When Ca2PdRh (#225) is calculated with OFR2, the density of states within about 0.2 eV of the Fermi energy is 0.367 states/eV per atom.
When Co2ZnSi2 (#127) is calculated with r²SCAN, the density of states within about 0.2 eV of the Fermi energy is 0.315 states/eV per atom.
When orthorhombic BaNi2P4 is calculated with HSE06, the density of states within about 0.2 eV of the Fermi energy is 0.188 states/eV per atom.
When Ga4N3As (P3m1) (+3% biaxial strain in the (10-10) plane, other dimensions held) is calculated with r2SCAN+D3(BJ)-ATM, the density of states within about 0.2 eV of the Fermi energy is 0.094 states/eV per atom and the ⟨σ∥⟩ (tension positive) is 8.661 GPa.